Computed values

Compound	Symmetry	Functional	Result
monoclinic BaAg2IrF8	P2/m	r²SCAN shifted to the HSE06 gap	refractive index in the long-wavelength limit 1.76; electronic part of the relative permittivity (εel) 3.08; index of refraction at 589 nm 1.80; long-wavelength birefringence 0.111; Δn(589 nm) 0.353; E_onset (direct absorption, α = 1/μm) 1.67 eV
In2GeTe4	I-42m	r²SCAN+rVV10	mean In Bader volume 24.9 Å³; mean Ge Bader volume 26.4 Å³; mean Te Bader volume 43.5 Å³
orthorhombic CaMo2O4	Pmmn	r²SCAN+U	C11 153 GPa; C12 70.1 GPa; C13 76.8 GPa; C22 217 GPa; C23 77.7 GPa; C33 177 GPa
tetragonal Ba2CrWO6	I4/mmm	r²SCAN+U shifted to the HSE06 gap	ordinary refractive index at 589 nm 2.41; refractive index for 589 nm light polarised parallel to the c-axis 2.30
cubic Hg3OCl4	P213	DFT-r2SCAN	linear pressure coefficient of Eg -25.7 meV/GPa; calculated slope of Eg versus the natural logarithm of volume 0.56 eV; calculated volume deformation potential of the minimum direct band gap 0.13 eV; bulk modulus B 21.8 GPa
rhombohedral YBiO3	R-3	r²SCAN shifted to the HSE06 gap	refractive index in the long-wavelength limit 2.19; electronic part of the relative permittivity (εel) 4.78; index of refraction at 589 nm 2.26; long-wavelength birefringence 0.034; Δn(589 nm) 0.037; Abbe number 24
monoclinic Ag3BiF6	P21/c	DFT-r2SCAN	C11 63.4 GPa; C12 64.5 GPa; C13 37.8 GPa; C22 83.7 GPa; C23 43.2 GPa; C33 50.3 GPa
trigonal Y2NiGa3	P3m1	DFT-r2SCAN	mean Y Bader volume 15.9 Å³; mean Ni Bader volume 19.6 Å³; mean Ga Bader volume 22.1 Å³
robinsonite (Pb4Sb6S13)	-	r²SCAN + SOC	valence-band spin-splitting energy 0.00 meV; coefficient α of the SOC-induced valence-band spin splitting 0.00 eV Å; conduction band spin-splitting energy 0.00 meV; CB spin-splitting coefficient α 0.00 eV Å
monoclinic ZrPO4	Cm	DFT-r2SCAN	C44 47.0 GPa; C55 41.0 GPa; C66 48.7 GPa; C15 -5.6 GPa; C25 -20.0 GPa; C35 -29.7 GPa
monoclinic Rb2KTl3F6	C2/m	r²SCAN shifted to the HSE06 gap	E_onset (direct absorption, α = 1/μm) 4.71 eV; calculated onset energy in excess of the band gap Eg 0.06 eV; E_onset (direct absorption, α = 10/μm) 4.89 eV; linear absorption coefficient (direct transitions, 589 nm) 0.00 per μm; photovoltaic efficiency limit of a 0.5 μm film from direct optical transitions 0.0 %
orthorhombic La2RuAg	Amm2	DFT-r2SCAN	unscreened plasma energy of the conduction electrons 3.49 eV; smallest principal Drude plasma energy ħω_p 3.35 eV; lowest bulk plasmon energy 10.92 eV; Q_LSP (−ε′/ε″) at 633 nm 0.09; opaque-surface solar absorptance α_sol 43 %; luminous transmittance T_lum for a 10 nm thin film 25 %